First-principles data

oxygen interstitial defect in amorphous In-Ga-Zn oxide of metal composition In:Ga:Zn = 5:1:3, q = -1, d(O–Zn) = 1.96 Å, d(O–In) = 2.13, 2.16 Å | r2SCAN (remark: a learned potential made the glass) | Bader charge of that O -0.94 e
oxygen interstitial defect in amorphous In-Ga-Zn oxide of metal composition In:Ga:Zn = 1:3:6, charge -1, with O bonded to Ga at 1.96 Å, Zn at 2.00 Å, Ga at 2.13 Å | r2SCAN (remark: a learned potential made the glass; a lower form of another sort isn't counted; the holes would rather be in the valence band) | Bader charge of that O -1.00 e
oxygen interstitial defect in amorphous In-Ga-Zn oxide of metal composition In:Ga:Zn = 5:1:6, charge -1, with O bonded to Ga at 2.00 Å, Zn at 2.15 Å, In at 2.29 Å | r2SCAN (remark: a learned potential made the glass) | Bader charge of that O -0.93 e
oxygen interstitial defect in amorphous In-Ga-Zn oxide of metal composition In:Ga:Zn = 4:2:3, charge state -1, O–In bond lengths 2.13, 2.22 and 2.32 Å | r2SCAN (remark: a learned potential made the glass) | Bader charge of that O -0.99 e
amorphous indium zinc oxide (In:Zn = 1:3 in atomic ratio) with interstitial oxygen, q = -1, bond distances in Å: O-Zn 1.88, O-Zn 2.12, O-In 2.15 | r2SCAN (remark: a learned potential made the glass) | Bader charge of that O -0.96 e
interstitial O in amorphous In-Ga-Zn oxide (In:Ga:Zn = 2:3:1), charge -1, with O bonded to Ga at 1.89 Å, Ga at 2.07 Å, In at 2.10 Å | r2SCAN (remark: a learned potential made the glass; a lower form of another sort isn't counted) | Bader charge of that O -1.02 e
amorphous gallium zinc oxide (Ga:Zn = 2:1 in atomic ratio) with interstitial oxygen, charge state -1, O–Ga bond lengths 1.85, 1.98 and 2.10 Å | r2SCAN (remark: a learned potential made the glass) | Bader charge of that O -1.18 e
amorphous gallium zinc oxide (Ga:Zn = 1:1 in atomic ratio) with interstitial oxygen, charge state -1, O–Zn bond lengths 2.00, 2.10 and 2.22 Å | r2SCAN (remark: a learned potential made the glass) | Bader charge of that O -0.83 e
interstitial O in amorphous In-Zn oxide (In:Zn = 2:1), charge -1, with O bonded to In at 2.15 Å, In at 2.20 Å, In at 2.33 Å | r2SCAN (remark: a learned potential made the glass) | Bader charge of that O -1.02 e
interstitial O in amorphous In-Zn oxide (In:Zn = 5:1), charge -1, with O bonded to In at 2.17 Å, In at 2.19 Å, In at 2.32 Å | r2SCAN (remark: a learned potential made the glass) | Bader charge of that O -0.96 e
oxygen interstitial defect in amorphous In-Ga-Zn oxide of metal composition In:Ga:Zn = 1:2:1, q = -1, bond distances in Å: O-Ga 1.84, O-Ga 1.90, O-In 2.18 | r2SCAN (remark: a learned potential made the glass) | Bader charge of that O -1.19 e